intermetallic In3W (Fm-3m, #225) by PBEsol (remark: doubtful: it includes the strain energy of another functional's geometry) → mixing energy relative to W and In in the Im-3m structure 873.9 meV/atom
intermetallic InW (Pm-3m, #221) by PET-OMat-S (machine-learned potential) → mixing energy relative to W and In in the Im-3m structure 964.9 meV/atom